HSE06@PBE predicts that the (11-20) Y2SSe2 surface (P-6m2) (film 8.8 angstroms in thickness) has a VBM depth below vacuum of 4.6 eV.
DFT (LDA) gives a nanosheet of ordered Sn0.5Ge0.5S2 (P2/m) (number of layers: 2) a VBM depth below vacuum of 6.5 eV.
vdW-DF2 gives the (1 1 0) chalcopyrite CuGaSe2 surface (film 3.9 angstroms in thickness) a VBM depth below vacuum of 5.7 eV.
HSE03 gives a nanosheet of O1-NiO2 (number of layers: 3) a VBM depth below vacuum of 9.4 eV.